With HSE06 + one-dimensional multiphonon theory, we obtain for Pt on Si's site next to Sb on Si's site in diamond cubic Si [Fd-3m] (net spin 0 μB at charge +1 and 1 μB at charge 0) (remark: from an extrapolated curve; other routes probably dominate; such values missed their lab check badly, and real capture can be far faster) a direct MPE electron capture cross section at room temperature (initial charge +1) of 1.2e-19 cm², a direct MPE electron capture cross section at 150 K (initial charge +1) of 6.2e-22 cm², a direct MPE electron capture cross section at 450 K (initial charge +1) of 2e-18 cm², a direct multiphonon rate coefficient for electron capture at room temperature into the defect with initial charge q = +1 of 2.5e-12 cm³/s, a thermal activation energy of σn near 300 K, electron capture at q = +1 of 0.20 eV and a σp (direct multiphonon, 300 K, q = 0) of 1.4e-18 cm².
Calculations on Ge replacing Al complexed with the Al vacancy in w-AlN (charge -1, spin 1/2, about Cs symmetry, nucleus: Al with 4 N at 1.89 to 1.91 Å, 2.79 Å from the atom with the most spin) with HSE yield a ²⁷Al CQ of 2.57 MHz, a η_EFG of 0.07, a net spin within the atom's Voronoi cell of -0.001 electrons and an integrated p spin density inside the atomic PAW sphere of -0.002 electrons.
With rev-vdW-DF2, we obtain for the reaction ScCp2* → Sc(Cp)* + (Cp)* on Sc/Si-terminated ScSi(010) (axes c < a < b) (remark: this method missed its lab check; DFT didn't follow the whole path) a barrier height from the adsorbed reactant to the transition state of 1.25 eV.
Calculations on Ca/Sn co-doped zinc-blende GaN (25% Ca and 25% Sn, as fractions of cation sites) (stress-free, one quasi-random Ga24Ca12Sn12N48 cell) with r²SCAN+rVV10 yield an effective coordination of Ga atoms of 3.8, an average length of bonds to Ga of 1.967 Å, an effective coordination of Sn atoms of 3.9, an average length of bonds to Sn of 2.075 Å, an effective coordination of Ca atoms of 4.0 and an average length of bonds to Ca of 2.278 Å.
With CCSD(T)//ωB97X-D3(BJ), we obtain for the gas-phase dissociative ionization e⁻ + FeCp(CO) → FeCp + CO⁺ + 2 e⁻ (remark: not checked against measurements; some of this molecule's thresholds have a large triples correction; a ground state's spin is unsure) a thermochemical reaction threshold ΔE(0 K) of 15.76 eV.
Calculations on a Ga atom (bonded to 4 O at 1.82 to 1.88 Å) in a-InGaO (In:Ga = 1:5) (defect-free, quenched sample 6) with LAK on r²SCAN geometries (remark: such values missed their lab check; a learned potential made the glass; the sign means little, as η is near 1) yield a ⁷¹Ga quadrupolar coupling constant C_Q of 12.9 MHz.
With transition-state theory on ωB97M-V//r²SCAN+rVV10, we obtain for the etch step (*O)2SiF2 + Cl2(g) → (*O)SiClF2 + *OCl (Cl2 breaking the Si-O back bond) on amorphous SiO2 with 4.1 F per nm² (at a site where one Si atom starts bonded to F at 1.56, F at 1.58, O at 1.60, O at 1.61 Å, 1.45 nm² cell) (remark: r2SCAN+rVV10 missed its lab check on barriers; a lower path may exist; one patch of a glass that a learned potential made; one site of one small amorphous model; the surface is metastable, as it has a lower form) a common logarithm of the reaction frequency per free site in s⁻¹ at 25 °C, gas supplied at 1 Torr of -51.7, a common logarithm of the reaction frequency per free site in s⁻¹ at 250 °C, gas supplied at 1 Torr of -28.4, a common logarithm of the reaction frequency per free site in s⁻¹ at 600 °C, gas supplied at 1 Torr of -15.9, a log10 of the rate coefficient in s⁻¹ for crossing the activation barrier from the adsorbed state, 25 °C of -47.6, a log10 of the rate coefficient in s⁻¹ for crossing the activation barrier from the adsorbed state, 250 °C of -21.9 and a log10 of the rate coefficient in s⁻¹ for crossing the activation barrier from the adsorbed state, 600 °C of -8.3.
With ωB97X-D3(BJ), we obtain for the product complex of the gas-phase ligand exchange Ni(CH2CHCH2)Cp + GeH4 → NiHCp + GeH3CH2CHCH2 (singlet) an entropy relative to the separated reactants at 298 K and 1 bar of -144.0 J/(mol K) and a sum of Hirshfeld charges on the atoms of the first reactant of -0.01 e.
With harmonic transition-state theory on RPBE//rev-vdW-DF2, we obtain for the elementary step cyclo[C(CO)CHCHCHCH]* + O* -> cyclo[C(CO)CCHCHCH]* + OH* on the Pt(111) surface a log10 of the forward reaction rate per site in s⁻¹ at unit coverages and 200 °C of -0.9, a log10 of the forward reaction rate per site in s⁻¹ at unit coverages and 300 °C of 1.7, a log10 of the forward reaction rate per site in s⁻¹ at unit coverages and 400 °C of 3.5 and a base-10 logarithm of the per-site reverse rate constant in s⁻¹ at 300 °C and unit coverages of 4.4.
Calculations on the reaction Ru(hfac)2(CO)2* → Ru(hfac)2(CO)* + CO* on Ru(0001) precovered with 0.6 hfac per nm² (1.59 nm² cell, hfac: hexafluoroacetylacetonate) with harmonic transition-state theory on RPBE//rev-vdW-DF2 (remark: any barrier to entering the layer is left out; may be too fast, as any rise to the separated fragments isn't counted) yield a log₁₀ of the reaction probability per gas-surface collision at 300 °C, without blocking by the layer of -22.5.
With PBEsol ΔSCF on r²SCAN+rVV10 geometries, we obtain for a C atom (bonded to 3 F and C) of intact adsorbed CF3COOH on pristine (1̄11) facet of m-ZrO₂ (coverage 0.75 per nm²) (remark: its lab check passed, but had no case like this; at best metastable, as a reacted form is lower; a bond of the surface opens) a C 1s core-level binding energy (CLBE, from the surface's pre-adsorption vacuum level, aligned to one measured peak) of 296.74 eV.
Calculations on a C atom (bonded to 3 H and C; 2.1 Å above the adsorbate-free surface's top heavy atom; one of 2 alike) of intact adsorbed AlEt3 on pristine (001) facet of m-HfO₂ (coverage 0.95 per nm²) with HSE06 ΔSCF on r²SCAN+rVV10 geometries (remark: not checked against measurements; the surface is metastable, as it has a lower form; at best metastable, as a reacted form is lower) yield a C 1s core-level shift with respect to C bound to 3 H and one C in gas-phase triethylaluminum of -0.58 eV.
With r²SCAN+rVV10, we obtain for a surface Si atom (bonded to Si and 2 Ge, and to N of the adsorbate; 0.5 Å below the adsorbate-free surface's top heavy atom) beside reacted Sn(NMe2)4 (split into C6H18N3Sn (on Ge and Si) and C2H6N (on Si)) on pristine Si₀.₅Ge₀.₅(100) with buckled dimers in a p(2×2) arrangement (coverage 0.82 per nm²) (remark: one random arrangement of the alloy; other products may be lower) a d(Si–Si) of 2.36 Å, a minimum Si–Ge bond length of 2.44 Å, a longest Si–Ge bond length of 2.51 Å and a substrate–adsorbate bond distance d(Si–N) of 1.88 Å.
With HSE, we obtain for As replacing N complexed with Cd replacing Ga in hexagonal GaN (charge 0, spin 1/2, about Cs symmetry, nucleus: Ga with 4 N at 1.91 to 1.97 Å, 3.31 Å from the atom with the most spin) a nuclear quadrupole coupling constant (NQCC) of gallium-69 of -10.6 MHz, a η_EFG of 0.09, a net spin within the atom's Voronoi cell of -0.001 electrons, a l = 0 projected spin population in the atom's PAW sphere of -0.001 electrons and an integrated p spin density inside the atomic PAW sphere of -0.001 electrons.
Calculations on the reaction IrCp(CO)2* + O* → Ir(CO)2* + cyclo[CH(O)CHCHCHCH]* on Ir(111) precovered with 7.4 O per nm² (1.61 nm² cell) with harmonic transition-state theory on r²SCAN+rVV10//rev-vdW-DF2 (remark: the same calculation in rev-vdW-DF2 missed its lab check on clean surfaces' barriers; the barrier may be far too high, as the path may not begin at the reactant's lowest pose; the barrier may be too low, as DFT didn't follow the whole path; a lower path may have been missed; DFT didn't follow the whole path; may be too fast, as any rise to the separated fragments isn't counted) yield a log10 of the forward reaction rate per site in s⁻¹ at unit coverages and 200 °C of -16.2, a log10 of the forward reaction rate per site in s⁻¹ at unit coverages and 300 °C of -11.1 and a log10 of the forward reaction rate per site in s⁻¹ at unit coverages and 400 °C of -7.5.
Calculations on an O atom (bonded to 4 In; to 3 In without the defect; 3.01 Å from the defect) at interstitial H (charge -1; as H on metal; nearest metals In at 1.8 Å, In at 1.9 Å, In at 2.8 Å, Ga at 3.1 Å and In at 3.5 Å) in amorphous In-Ga-Zn-O (In:Ga:Zn = 5:1:6) with r²SCAN (remark: such values missed their lab check; a learned potential made the glass; usually not the lowest form at this charge; includes a lasting rearrangement of the glass) yield a C_Q(¹⁷O) of -2.88 MHz and a quadrupolar asymmetry of 0.83.